First-principles data

Q: What does PBEsol give for PtK2I4 (space group No. 123)?
A: The harmonic average of the effective mass of holes over crystal directions is 1.982 m₀, the polycrystalline shear modulus in the Voigt-Reuss-Hill approximation is 5.32 GPa, the Young's modulus (Voigt–Reuss–Hill average) is 13.54 GPa, the elastic constant C11 is 23.65 GPa, the elastic constant C12 is 3.53 GPa and the elastic constant C13 is 5.02 GPa.

Q: What does r²SCAN+D3(BJ) give for a sheet of Al2Se5 (space group C2/m) (2 layers)?
A: The harmonic average of the effective mass of holes over crystal directions is 0.751 m₀.

Task: estimate the r²SCAN result for Al4InP2As3 (space group No. 44).
Answer: harmonic average of the effective mass of holes over crystal directions 0.316 m₀

Q: What does r²SCAN give for AlMg2NaSe4 (space group No. 121) (remark: doubtful)?
A: The harmonic average of the effective mass of holes over crystal directions is 1.646 m₀.

Q: What does r²SCAN give for KH2MnPO5 (space group Pmn21) (remark: not the ground state; doubtful)?
A: The harmonic average of the effective mass of holes over crystal directions is 2.354 m₀.

Q: What does PBEsol give for Cd2Pb8SeS5Te4 (space group No. 8)?
A: The harmonic average of the effective mass of holes over crystal directions is 0.307 m₀ and the ΔH_mix relative to Pb4CdSe3Te2 (R-3m) and Pb4CdS3Te2 (R-3m) is 0.089 meV per atom.

Task: estimate the r²SCAN result for Cd3LiRbO4 (space group No. 8).
Answer: harmonic average of the effective mass of holes over crystal directions 1.084 m₀

Q: What does WC give for an isolated sheet of germanium(II) selenide (space group No. 166) (2-layer-thick film)?
A: The harmonic average of the effective mass of holes over crystal directions is 0.242 m₀.

Q: What does rMS-RPBEl give for TiZr2HfS4O4 (space group No. 5)?
A: The harmonic average of the effective mass of holes over crystal directions is 0.345 m₀.

Q: What does MGGAC give for ZnCaSe2 (space group No. 65) (remark: doubtful)?
A: The harmonic average of the effective mass of holes over crystal directions is 1.196 m₀.

Q: What does PBEsol give for Zr2TiSiO8 (space group Pm)?
A: The harmonic average of the effective mass of holes over crystal directions is 1.516 m₀ and the maximum phonon frequency at Γ (simulation cell) is 849.6 cm-1.

Task: estimate the r²SCAN+D3(BJ) result for TaTe4Cl (space group No. 15).
Answer: harmonic average of the effective mass of holes over crystal directions 0.598 m₀